{"formula": "tetragonal NiAu₄Zn₃", "sg": "P4/mmm", "case": "(110) facet, 8.8 Å thin film", "xc": "GGA-PBEsol", "work function [eV]": 5.0}
{"formula": "LaYAl2", "sg": "P4/mmm", "case": "(110) surface, 5.2 Å film", "xc": "vdW-DF3-opt1", "work function [eV]": 3.1}
{"formula": "tetragonal RbCuCl₃ (rubidium copper trichloride)", "sg": "I4/mcm", "case": "(100) facet, 7.0 Å thin film", "xc": "BEEF-vdW", "work function [eV]": 6.7}
{"formula": "BaMgAuAg", "sg": "R3m", "case": "(11-20) surface, 7.1 Å film", "xc": "DFT-LDA", "work function [eV]": 2.8}
{"formula": "tetragonal VRh₈", "sg": "I4/mmm", "case": "(110) facet, 11.3 Å thin film", "xc": "r²SCAN", "work function [eV]": 4.8}
{"formula": "tetragonal Ta₄Pt", "sg": "I4/m", "case": "(100) facet, 10.6 Å thin film", "xc": "HSE", "work function [eV]": 3.9}
{"formula": "Y2ZnIn", "case": "(110) film, about 10 Å thick, with Al for the outermost In", "xc": "HSE", "work function [eV]": 3.7}
{"formula": "orthorhombic Pu (plutonium)", "sg": "Fddd", "case": "(010) facet, 6.9 Å thin film", "xc": "r2SCAN+SOC", "work function [eV]": 3.2}
{"formula": "trigonal La₃Te₂S", "sg": "P3̄m1", "case": "(112̄0) facet, 8.6 Å thin film", "xc": "DFT-LDA", "work function [eV]": 3.1}
{"formula": "La₂PtPd", "case": "(112̄0) slab, ~8 Å thick ({110} of the parent cubic lattice)", "xc": "SOGGA", "work function [eV]": 3.3}
{"formula": "tetragonal Rh₄Pt", "sg": "I4/m", "case": "(001) facet, 7.6 Å thin film", "xc": "r²SCAN", "work function [eV]": 5.3}
{"formula": "monoclinic ZrPd₆Au₂", "sg": "C2/m", "case": "(100) facet, 12.6 Å thin film", "xc": "HISS", "work function [eV]": 4.8}